When the reaction Zn* + 2 F* + 2 HBr(g) → Zn vacancy + ZnBr2(g) + 2 HF(g) at a top Zn atom (originally bonded to 5 F) on ZnF2(110) slab (simulation cell with a 1.65 nm² cross-section parallel to the surface) is calculated with ωB97M-V//r2SCAN+rVV10 (remark: r2SCAN+rVV10 missed its lab check on which materials etch), the overall reaction energy per atom removed is 2.15 eV.
We ran transition-state theory on r2SCAN+rVV10 on a single Ru adatom on W(110) with Zn in a quarter of its top layer (remark: not checked against measurements; the added element's arrangement is assumed) and found that its rate per path of hopping in the easiest direction (25 °C) is 1.1e-13 s⁻¹, its rate per path of hopping in the easiest direction (100 °C) is 1.4e-08 s⁻¹, its rate per path of hopping in the easiest direction (250 °C) is 0.0085 s⁻¹ and its rate per path of hopping in the easiest direction (400 °C) is 14 s⁻¹.
We ran HSE06 on r2SCAN geometries on an O atom (bonded to 3 In; 3.31 Å from the defect) at an O vacancy holding one H (charge -1; as H on metal; the missing O was bonded to 3 In; nearest metals In at 2.1 Å, In at 2.1 Å, In at 3.1 Å, In at 3.6 Å and Ga at 3.7 Å) in amorphous In-Ga-Zn-O (In:Ga:Zn = 10:1:1) (remark: such values missed their lab check; a learned potential made the glass; it may ionize in a larger cell; metals trap two of the electrons, and in HSE06 such forms are almost never as stable as charge +1; includes a lasting rearrangement of the glass) and found that its quadrupole coupling C_Q of ¹⁷O is 4.62 MHz.
We ran r2SCAN+rVV10 on initially bare CoSi2(111), ending in a Si-Co-Si trilayer, after adsorbing 16.4 F per nm² (1.10 nm² cell) (remark: a rebuilt layer, which a real surface needn't reach; r2SCAN+rVV10's magnetism here may be an artefact) and found that its mean Bader charge (added F bonded to 1 Si) is -0.86 e and its mean F-Si bond length (added F bonded to 1 Si) is 1.585 Å.
When the etch step ClF3(g) → ClF (near the surface, with no covalent bond to it) + 2 F (together on the site's own Si), with the surface's Si-Si (the named bond) parted (the first reaction of ClF3 near the Si-Si back bond of (*Si)3SiF) on Si(111), with one F on each top Si atom (1.15 nm² cell) is calculated with r2SCAN+rVV10 (remark: a structure isn't fully relaxed), the zero-point correction to the activation barrier (from the adsorbed state) is -0.05 eV and the zero-point correction to the transition-state energy (relative to the separated reactants) is -0.03 eV.
We ran r2SCAN+rVV10 on the reaction Mg(HCOO)2* + 2 H* (on O) → Mg vacancy holding 2 H + Mg(HCOO)2(g) at a top Mg atom (originally bonded to 5 O) on bare MgO(100) (1.41 nm² cell) (remark: not checked against measurements; a state may be metastable) and found that its desorption energy of the etch product is 3.16 eV.
We ran B3LYP-D4/C-PCM with 12 explicit outer waters on the [TiF5(H2O)]⁻ anion in water (geometry: octahedral, multiplicity: 1) and found that its mean bond length from Ti to F is 1.860 Å, its mean bond length from Ti to water is 2.112 Å, its number of hydrogen bonds donated to the outer waters is 2 and its number of hydrogen bonds accepted from the outer waters is 6.
When a shorted capacitor of wurtzite AlN (0001) between Ti-ended TiC(111) electrodes (8 cation planes thick, rock-salt TiC strained to fit the film, abrupt single-domain model) is calculated with r2SCAN+rVV10 (remark: not checked against measurements), the out-of-plane electric field in the film (negative if it opposes the polarization) is 4.7 MV/cm.